First-principles data

tetragonal SrCaIn2Al2Te8 (space group P422, #89); DFT-PBEsol; stiffness matrix element C13: 13.93 GPa; stiffness matrix element C33: 66.72 GPa; stiffness matrix element C44: 14.58 GPa; Poisson's ratio (Voigt–Reuss–Hill average): 0.257; polycrystalline P-wave velocity: 3.026 km/s; transverse sound velocity vt of the polycrystalline aggregate: 1.730 km/s
hexagonal Li6AsSb (space group P-6m2, #187); DFT-PBEsol; stiffness matrix element C13: 1.56 GPa; stiffness matrix element C33: 83.46 GPa; stiffness matrix element C44: 18.86 GPa; Poisson's ratio (Voigt–Reuss–Hill average): 0.170; polycrystalline P-wave velocity: 4.927 km/s; transverse sound velocity vt of the polycrystalline aggregate: 3.107 km/s
LiVSe2 (space group R3m); DFT-PBEsol; stiffness matrix element C13: 33.32 GPa; stiffness matrix element C33: 110.0 GPa; stiffness matrix element C44: 41.05 GPa; Poisson's ratio (Voigt–Reuss–Hill average): 0.217; polycrystalline P-wave velocity: 4.957 km/s; transverse sound velocity vt of the polycrystalline aggregate: 2.978 km/s
Zn2AlPN4 (space group I-4); DFT-PBEsol; stiffness matrix element C13: 158.8 GPa; stiffness matrix element C33: 288.7 GPa; stiffness matrix element C44: 155.2 GPa; Poisson's ratio (Voigt–Reuss–Hill average): 0.267; polycrystalline P-wave velocity: 8.388 km/s; transverse sound velocity vt of the polycrystalline aggregate: 4.727 km/s
tetragonal CaCoPtSi2 (space group I-4m2, #119); DFT-r2SCAN; stiffness matrix element C13: 84.20 GPa; stiffness matrix element C33: 211.9 GPa; stiffness matrix element C44: 77.65 GPa; maximum local spin moment: 1.012 μ_B; Poisson's ratio (Voigt–Reuss–Hill average): 0.255; polycrystalline P-wave velocity: 5.408 km/s
3R-niobium disulphide (space group R3m, #160); optPBE-vdW; stiffness matrix element C13: 6.22 GPa; stiffness matrix element C33: 39.10 GPa; stiffness matrix element C44: 6.52 GPa; Poisson's ratio (Voigt–Reuss–Hill average): 0.283
Ac2SH4 (space group R-3m); DFT-PBEsol; stiffness matrix element C13: 33.75 GPa; stiffness matrix element C33: 119.5 GPa; stiffness matrix element C44: 29.27 GPa; Poisson's ratio (Voigt–Reuss–Hill average): 0.260; polycrystalline P-wave velocity: 4.128 km/s; transverse sound velocity vt of the polycrystalline aggregate: 2.352 km/s
hexagonal NbIr2 (space group P6/mmm, #191); BLYP; stiffness matrix element C13: 142.2 GPa; stiffness matrix element C44: 35.73 GPa; Poisson's ratio (Voigt–Reuss–Hill average): 0.413; polycrystalline P-wave velocity: 4.478 km/s; transverse sound velocity vt of the polycrystalline aggregate: 1.723 km/s; elastic Debye temperature θD: 229.2 K
tetragonal LuZrN2 (space group P4/mmm, #123); DFT-PBEsol; stiffness matrix element C13: 93.63 GPa; stiffness matrix element C33: 502.7 GPa; stiffness matrix element C44: 153.6 GPa; Poisson's ratio (Voigt–Reuss–Hill average): 0.203; polycrystalline P-wave velocity: 6.782 km/s; transverse sound velocity vt of the polycrystalline aggregate: 4.141 km/s
tetragonal Y2NiZn (space group P4/mmm, #123); WC; stiffness matrix element C13: 58.60 GPa; stiffness matrix element C33: 113.4 GPa; stiffness matrix element C44: 34.36 GPa; Poisson's ratio (Voigt–Reuss–Hill average): 0.308; polycrystalline P-wave velocity: 4.493 km/s; transverse sound velocity vt of the polycrystalline aggregate: 2.366 km/s
Ir2PtPd (space group P4/mmm); rVV10; stiffness matrix element C13: 205.0 GPa; stiffness matrix element C33: 351.1 GPa; stiffness matrix element C44: 149.2 GPa; Poisson's ratio (Voigt–Reuss–Hill average): 0.305; polycrystalline P-wave velocity: 4.689 km/s; transverse sound velocity vt of the polycrystalline aggregate: 2.482 km/s
tetragonal CrFe2Ni9 (space group P4/mmm, #123); DFT-r2SCAN; stiffness matrix element C13: 154.7 GPa; stiffness matrix element C33: 284.5 GPa; stiffness matrix element C44: 149.6 GPa; maximum local spin moment: 3.208 μ_B; Poisson's ratio (Voigt–Reuss–Hill average): 0.275; polycrystalline P-wave velocity: 6.211 km/s